amorphous InGaZnO4, Ga atom (bonded to 4 O; to 5 O without the defect; 2.48 Å from the defect) at an O vacancy (charge 0; the missing O was bonded to 2 Ga and 1 Zn; nearest metals Ga at 1.3 Å, Zn at 1.9 Å, Ga at 2.5 Å, Ga at 3.1 Å and Zn at 3.4 Å)
functional: LAK on r2SCAN geometries
remark: such values missed their lab check; a learned potential made the glass
NQCC C_Q for Ga-71: 11.1 MHz